First-principles data

Calculations on Al at the Σ3 (111)[1-10] symmetric tilt grain boundary in fcc Cu (one solute atom per 0.66 nm²) with r2SCAN (remark: this method missed its lab check) yield a segregation energy from a substitutional site in bulk Cu (negative if bound) (most stable site) of 0.00 eV.